First-principles data

- amorphous SiO₂ surface bearing 4.1 OH groups per nm², trichloro(cyclopentadienyl)hafnium adsorbed on a full inhibitor layer of (dimethylamino)trimethylsilane (bound by SiMe3(NMe2) + H* → SiC3H9* + C2H7N; 2.8 per nm²), surface cell area 1.45 nm²: ωB97M-V//r²SCAN+rVV10 (remark: not checked against measurements; one patch of a glass that a learned potential made; the slab has a lower form) non-dissociative adsorption energy (negative if bound) -0.69 eV
- Si (Fd-3m), recoiling Si atom, bonded to 4 Si, 144-atom cell at 0 K, kicked along [0.83 -0.98 -1], 5° from pointing at a bonded neighbour, on a line that passes 0.2 Å from the Si atom 2.4 Å ahead, one trajectory after a recoil of 14.3 eV: r²SCAN molecular dynamics PE at 37.89 fs, referenced to the perfect lattice 6.63 eV, PE at 56.49 fs, referenced to the perfect lattice 9.70 eV, PE at 82.35 fs, referenced to the perfect lattice 10.50 eV
- low-density a-InGaZnO₄ (ρ = 5.24 g/cm³), O atom (neighbours Zn at 1.94 Å (which has 4 O), Zn at 1.96 Å (4 O), In at 2.00 Å (4 O); 3.72 Å from the defect) at an O vacancy (charge 0; the missing O was bonded to 1 In, 1 Ga and 1 Zn; nearest metals Zn at 1.7 Å, In at 1.7 Å, Ga at 2.8 Å, In at 3.1 Å and Ga at 3.3 Å): LAK ΔSCF on r²SCAN geometries (remark: not checked against measurements; a learned potential made the glass) O 1s core-level shift (CLS) from the mean O binding energy in the pristine film -0.73 eV
- amorphous Al2O3 with 7.2 OH per nm², reaction [C3H4F3S]* + MoO2Cl2 → Cl* + [C3H4F3S]MoO2Cl at a full inhibitor layer of CF3C2H4SH (bound by CF3C2H4SH + OH* → C3H4SF3* + H2O; 2.7 per nm²), 1.11 nm² cell: r²SCAN+rVV10 (remark: not checked against measurements; one patch of a glass that a learned potential made; the slab has a lower form) reaction energy including product desorption, relative to the separated reactants 0.00 eV
- amorphous 1:2:1 indium-gallium-zinc oxide, O atom (bonded to 2 Ga and 1 Zn; 3.28 Å from the defect) at interstitial H (charge +1; as a hydroxyl; nearest metals Ga at 2.5 Å, Ga at 2.5 Å, In at 2.6 Å, Ga at 2.9 Å and Ga at 3.3 Å): HSE06 on r²SCAN geometries (remark: such values missed their lab check; a learned potential made the glass) ¹⁷O C_Q 4.69 MHz
- lutetium and tantalum co-doped tetragonal-phase Hf₀.₅Zr₀.₅O₂ (P42/nmc), at 6.25% and 6.25% of cation sites, respectively, σ = 0, single SQS configuration, Hf₁₄Zr₁₄Lu₂Ta₂O₆₄: r2SCAN (remark: the same calculation in r2SCAN+rVV10 missed its lab check) relative energy with respect to the ferroelectric Pca2_1 phase 46.0 meV per formula unit
- gaseous Ru(CO)3(CNMe)⁺, cation of: tricarbonyl(methyl isocyanide)ruthenium: ωB97M-V//ωB97X-D3(BJ) multiplicity of the most stable spin state 2
- rearranged form of fluorinated monoclinic HfO2(-111), with F, 1.31 nm² supercell: HSE06//r²SCAN+rVV10 Ev of the slab's upper half relative to E_vac -10.90 eV, local LUMO energy in the slab's upper half (vacuum level as zero) -3.67 eV
- the gas-phase reaction TiPh(OMe)3 → Ti(OMe)3 + Ph: ωB97M(2)//PBE0-D3(BJ) (remark: not checked against measurements) bond dissociation enthalpy (BDE) at 298 K 287.5 kJ mol⁻¹
- B-Ta₂O₅, argon interstitial (Arᵢ): r²SCAN with HSE06 band edges (remark: a lower state may be missing; the carriers may be the host's own; the guest may have taken a host atom's site; a further charge may be stable) most positive stable charge state 3 e
- amorphous 1:3:6 indium-gallium-zinc oxide, O atom (bonded to 1 Ga and 3 Zn at 1.84 to 2.13 Å), undefected host, quenched structure no. 1: LAK on r²SCAN geometries (remark: such values missed their lab check; a learned potential made the glass) ¹⁷O C_Q 2.47 MHz
- Zn at the hcp Ru Σ7 (213̄0)[0001] symmetric tilt GB, one segregated atom for every 0.61 nm² of boundary: r2SCAN (remark: only its sign was checked against measurements; the host has moments that may be an artifact) Δ(2γ_int) per solute atom in the Rice-Wang model, solute in the as-cleaved position (negative = embrittling) -0.57 eV, Δ(2γ_int), solute left at its as-cleaved site -0.15 J m⁻²
- pseudomorphic Rh on Mo(100), 2 monolayers: r²SCAN+rVV10 (remark: the slab's magnetism may be an artefact; a stack has a lower form in a 2×2 cell) work function 4.63 eV, nearest-neighbour distance between first-layer atoms and substrate Mo atoms 2.54 Å, QTAIM (Bader) charge per atom of the first layer -0.46 e, magnitude of the Hirshfeld spin moment per top-layer atom 0.33 Bohr magnetons, top-layer d-band centroid relative to the Fermi energy -1.44 eV
- amorphous 4:2:3 indium-gallium-zinc oxide, O atom (bonded to 1 In and 3 Zn; 2.56 Å from the defect) at an O vacancy holding two H (charge 0; as two H on metals; the missing O was bonded to 3 In; nearest metals In at 1.9 Å, In at 2.2 Å, In at 2.3 Å, Zn at 2.9 Å and Zn at 3.2 Å): r2SCAN (remark: not checked against measurements; a learned potential made the glass; with the core hole its sign may differ) O 1s binding energy shift in the initial-state approximation, relative to the O mean in the pristine film 0.39 eV, O 1s binding energy shift without final-state effects, relative to the same atom in the absence of the defect -0.14 eV
- amorphous 1:3:2 indium-gallium-zinc oxide, O atom (bonded to 3 Ga; 2.57 Å from the defect) at an O vacancy holding two H (charge 0; as two H on metals; the missing O was bonded to 2 Ga and 1 Zn; nearest metals Ga at 1.9 Å, Ga at 2.0 Å, Zn at 2.2 Å, Ga at 3.1 Å and Ga at 3.2 Å): r2SCAN (remark: not checked against measurements; a learned potential made the glass; with the core hole its sign may differ) O 1s binding energy shift in the initial-state approximation, relative to the O mean in the pristine film 0.19 eV, O 1s binding energy shift without final-state effects, relative to the same atom in the absence of the defect -0.35 eV
- gaseous NO2⁻, singlet, anion of: nitrogen dioxide: ωB97X-D3(BJ) vibrational wavenumber in the harmonic approximation (mode 1 out of 3, lowest first) 820 cm-1, vibrational wavenumber in the harmonic approximation (mode 2 out of 3, lowest first) 1370 cm-1, vibrational wavenumber in the harmonic approximation (mode 3 out of 3, lowest first) 1398 cm-1
- a-GaZnO (Ga:Zn = 2:1), O atom (bonded to 2 Ga and 1 Zn; 3.31 Å from the defect) at an O vacancy holding two H (charge 0; as two H on metals; the missing O was bonded to 3 Ga; nearest metals Ga at 1.9 Å, Ga at 2.0 Å, Ga at 2.4 Å, Ga at 3.3 Å and Ga at 3.4 Å): HSE06 on r²SCAN geometries (remark: such values missed their lab check; a learned potential made the glass; the sign means little, as η is near 1) ¹⁷O C_Q 3.99 MHz
- reaction Cu(cod)* → Cu(cyclo[CCH2CH2CHCHCH2CH2CH])* + H* on Al-terminated θ-CuAl2(001), cod: 1,5-cyclooctadiene: optB88-vdW//rev-vdW-DF2 (remark: this method puts whole depositions too far uphill; the surface itself rearranges) energy of reaction with all species adsorbed separately 0.23 eV
- orthorhombic ZrSi₂ (Cmcm), zirconium self-interstitial (Zrᵢ): PBEsol + dilute-defect thermodynamics (remark: not checked against measurements; a host atom left its site as it relaxed) effective defect formation energy in the stoichiometric compound at low temperature 6.32 eV
- bare W(110), Si atom (in C5H16NSi2; bonded to N and 2 C, and to 2 W of the surface) of reacted SiMe3(NHSiMe3) (split into C5H16NSi2 (on W) and CH3 (on W)), coverage 0.88 per nm²: RPBE ΔSCF on r²SCAN+rVV10 geometries (remark: not checked against measurements; other products may be lower) core-level Si 2p3/2 binding-energy shift (relative to Si bonded to N and 3 C in gaseous SiMe3(NHSiMe3), after adding the adsorbate-free surface's work function) -0.85 eV
- O_ad on free-standing puckered single-layer SnSe: dielectric-dependent range-separated hybrid r²SCAN (remark: the same atoms are lower as another defect; a charge between them is left out, and may be lower; an unsure charge correction; such values missed their lab check) (+2/0) charge transition level above the VBM 0.12 eV, (+2/0) charge transition level below the CBM 2.07 eV, (+2/0) charge transition level relative to the vacuum level -4.96 eV
- a 6-atom Bi cluster on Ta(110), lowest heaped or upright form: r²SCAN+rVV10 minimum intra-cluster Bi-Bi bond length 2.81 Å, shortest bond length to surface Ta 2.81 Å, qB(cluster) -1.73 e, Σm_Hirshfeld over the cluster atoms (spin only) 0.0 Bohr magnetons, adhesion energy from a single-point free-cluster reference at the supported geometry (positive if bound) 12.81 eV
- O_i near the interfaces of the HfO₂/SiO₂/Si(001) stack, 1.4 Å into the amorphous SiO2 from interface 1, the upper (001) face of Si against SiO2, bonded to 2 Si at charge 0, Fermi level at the VBM of Si, against O2 molecules: r2SCAN (remark: one site in one model; the defect moves or rebonds away from this site; not converged with the cell's size; not checked against measurements) E_form(q = 0) -4.58 eV
- CrB-type YGe, r2SCAN-optimized geometry with lattice parameters c < a < b: LAK (ρ₀λ)_a, constant mean free path 70.6 ×10⁻¹⁶ Ω m², ρλ along the b axis at constant λ 34.1 ×10⁻¹⁶ Ω m², ρλ along the c axis at constant λ 8.36 ×10⁻¹⁶ Ω m², ρ·λ (constant-MFP model, with ρ taken as 3/Tr σ) 18.4 ×10⁻¹⁶ Ω m²
- tungstenite (WS₂) (P6₃/mmc), titanium substitutional on tungsten (TiW), chemical potentials referenced to the elemental phases: HSE06 (remark: a hybrid suits this metal reservoir poorly; not checked against measurements) formation energy ΔEf with the Fermi level at the center of the bandgap -1.26 eV, thermodynamically stable charge state at EF = E_VBM + Eg/2 -1 e, defect formation energy of the 0 charge state for EF at the valence band edge -0.70 eV, defect formation energy of the -1 charge state for EF at the valence band edge -0.46 eV, defect formation energy of the -2 charge state for EF at the valence band edge 0.35 eV
- a single W adatom on Cu(111) under 3% of biaxial tension: transition-state theory on RPBE with r²SCAN+rVV10's prefactor (remark: not checked against measurements; only a scale, as the barrier is under 3 kT) rate constant k_hop(25 °C) per path, easiest direction 6.9e+11 s⁻¹, rate constant k_hop(100 °C) per path, easiest direction 8e+11 s⁻¹, rate constant k_hop(250 °C) per path, easiest direction 9.6e+11 s⁻¹, rate constant k_hop(400 °C) per path, easiest direction 1.1e+12 s⁻¹
- gaseous CFCOH, p = 10 Pa, p(N₂) = 100 Pa: unimolecular rate theory on r²SCAN-D4//PBE0-D3(BJ) (remark: the same calculation in ωB97M-V missed its lab check on main-group rates; faster routes may be missing) log₁₀ k_uni,tot (s⁻¹), upper bound for one-step decomposition at T = 100 °C -18.4, log₁₀ k_uni,tot (s⁻¹), upper bound for one-step decomposition at T = 200 °C -11.9, log₁₀ k_uni,tot (s⁻¹), upper bound for one-step decomposition at T = 300 °C -7.8, log₁₀ k_uni,tot (s⁻¹), upper bound for one-step decomposition at T = 400 °C -4.9, temperature at which the upper bound on the total single-step unimolecular decomposition rate constant reaches 0.01 s⁻¹ 550 °C
- amorphous Ga₂O₃, O atom (bonded to 3 Ga; 2.64 Å from the defect) at interstitial H (charge -1; as H on metal; nearest metals Ga at 1.6 Å, Ga at 2.3 Å, Ga at 2.6 Å, Ga at 2.7 Å and Ga at 3.1 Å): LAK on r²SCAN geometries (remark: such values missed their lab check; a learned potential made the glass; usually not the lowest form at this charge; includes a lasting rearrangement of the glass) ¹⁷O C_Q 5.00 MHz
- cubic Al₃Sc (Pm3̄m), aluminum vacancy (VAl): PBEsol (remark: the same calculation in r2SCAN missed its lab check on diffusion in compounds) Em 0.98 eV, Ea of diffusion including the defect formation energy, stoichiometric compound at 300 °C 2.27 eV
- amorphous Al2O3 between W(110) electrodes with 6.2 more O per nm², Al atom (bonded to 3 O at 1.76 to 1.79 Å and 1 W at 2.81 Å; 3.3 Å from the defect's centre; 2.6 Å into the amorphous Al2O3 from the electrode's outer plane) at Cl on O's site (1.8 Å into the amorphous Al2O3 from the electrode's outer plane) in a stack: LAK ΔSCF on r²SCAN geometries (remark: atoms' shifts narrowly missed their lab check; one small model of the interface; the stack has a lower, rebuilt form; includes a wider rearrangement of the stack; atoms move off their sites; the frozen core made Al's shifts 12% off in test molecules) Al 2p BE shift vs. the same atom without the defect -1.56 eV
- Li–Ni pair (neutral atoms, isolated), state: lowest found, ratio: interaction energy / unscreened nuclear repulsion energy: scalar-relativistic r²SCAN (remark: not checked against measurements) ratio of the interatomic potential to the unscreened nuclear Coulomb repulsion at 0.07 Å 0.600, ratio of the interatomic potential to the unscreened nuclear Coulomb repulsion at 0.1 Å 0.503, ratio of the interatomic potential to the unscreened nuclear Coulomb repulsion at 0.125 Å 0.440, ratio of the interatomic potential to the unscreened nuclear Coulomb repulsion at 0.15 Å 0.387, ratio of the interatomic potential to the unscreened nuclear Coulomb repulsion at 0.2 Å 0.298, ratio of the interatomic potential to the unscreened nuclear Coulomb repulsion at 0.25 Å 0.229
- aqueous half-reaction [Au(OH)(H2O)3]²⁺ + 2 e⁻ ⇌ [Au(OH)(H2O)] + 2 H2O: ωB97M-V/C-PCM//B3LYP-D4 with no outer waters and a literature proton hydration energy (remark: the same calculation in ωB97M-V/SMD missed its lab check) standard reduction potential on the SHE scale 2.16 V